Calculated properties

[r2SCAN+rVV10] (001) Bi₂Te₃ surface in No. 12, top layer 2 Te, then Bi, from the bulk band edges: electron affinity = 4.83 eV; vs measured: Bi2Te3 (R-3m): electron affinity = 5.2 eV
[HSE] wurtzite GaN, complex of Ca substituting for Ga and Be substituting for Ga (Ca_{Ga}–Be_{Ga}): association energy (positive means attraction) for Be_{Ga}⁰ + Ca_{Ga}⁰ -> (Be_{Ga}–Ca_{Ga})⁰ = 0.98 eV, association energy (positive means attraction) for Be_{Ga}⁻ + Ca_{Ga}⁰ -> (Be_{Ga}–Ca_{Ga})⁻ = 0.57 eV, association energy (positive means attraction) for Be_{Ga}⁻ + Ca_{Ga}⁻ -> (Be_{Ga}–Ca_{Ga})²⁻ = -0.35 eV